DFT results

Compound & Case & Method & Remark & Energy of the final configuration relative to an isolated uncharged passivated centre and one H2O molecule in vacuum [eV] \\
\hline
trivalent silicon defect (neighbors: 2 Ge + 1 O) near the interface of Si-lattice-matched strained Si0.75Ge0.25(001) with a HfO2-on-SiO2 dielectric & 0.4 Å into the Si0.75Ge0.25 from interface 4, the lower (001) face of Si0.75Ge0.25 against SiO2, total charge 0, reaction: among the atoms of Si-Cl + H2O, a step that breaks Si-Cl and forms Si-O, Hf-Cl and Cl-H & RPBE & one path at one site in one model; not checked against measurements & -0.05 \\